DFT results

compound & symmetry & system & functional & result \\
\hline
RuMo & R-3m & (11-20) surface, 9.7 Å film & DFT-PBEsol & DOS within ~0.2 eV of EF 1.104 states/eV per atom \\
LiBGeO4 & I-4 & - & PBE+D3 & calculated largest eigenvalue gap in the neighborhood of the Fermi level 4.500 eV; calculated ε(lowest unoccupied) − ε(highest occupied) 4.500 eV \\